Calculated properties

At the r2SCAN+rVV10 level, the reaction Hf(MeCp)2Me(OMe) → C14H19HfO* + H* (by C-H scission; Hf(MeCp)2Me(OMe) = methoxo(methyl)bis(methylcyclopentadienyl)hafnium) at a full inhibitor layer of bis(dimethylamino)dimethylsilane (bound by SiMe2(NMe2)2 → SiC4H12N* + C2H6N*; 1.3 per nm²) on clean W(110) (supercell area of 1.48 nm²) (remark: the inhibitors move aside, over an unknown barrier) shows a Bader charge of the reacting C atom at the transition state of 0.40 e and a Bader charge of the reacting H atom at the transition state of -0.20 e.
At the r2SCAN+rVV10 level, the reaction C5H14NSi* + NH3 → SiMe3(NMe2) + NH2* at a full inhibitor layer of (dimethylamino)trimethylsilane (bound by SiMe3(NMe2) → SiC5H14N* + ½ H2; 1.9 per nm²) on clean Ru(0001) (supercell area of 1.57 nm²) shows a Bader charge of the reacting C atom at the transition state of -1.18 e and a Bader charge of the reacting H atom at the transition state of 0.40 e.
At the r2SCAN+rVV10 level, the reaction O-InMe2* + NH2 → O-InMe(CH2)* + NH3 (hydrogen abstraction by a radical; following O-H* + InMe3 → O-InMe2* + CH4; the grafted In is bonded to one O and one OH of the surface) on hydroxylated α-cristobalite SiO2(101) (single silanols, 4.9 OH/nm²) (simulation cell of area 1.63 nm²) (remark: charges from the smooth valence density) shows a Bader charge of the reacting C atom at the transition state of -0.53 e, a Bader charge of the reacting H atom at the transition state of 0.26 e and a Bader charge of the reacting N atom at the transition state of -1.00 e.
At the r2SCAN+rVV10 level, the reaction MoCp2H2 → C10H11Mo* + H* (by C-H scission; MoCp2H2 = bis(cyclopentadienyl)dihydridomolybdenum) at a full inhibitor layer of acetic acid (bound by AcOH → C2H3O* + O* + ½ H2; 3.9 per nm²), less one molecule per cell, on clean Mo(110) (supercell area of 1.54 nm²) (remark: the inhibitors move aside, over an unknown barrier) shows a Bader charge of the reacting C atom at the transition state of -0.51 e and a Bader charge of the reacting H atom at the transition state of -0.12 e.
According to r2SCAN+rVV10, the reaction SiH3(NiPr2) → C6H16NSi* + H* (by C-H scission; SiH3(NiPr2) = (diisopropylamino)silane) on bare Cu(111) (0.88 nm² cell) has a Bader charge of the reacting C atom at the transition state of 0.53 e and a Bader charge of the reacting H atom at the transition state of -0.27 e.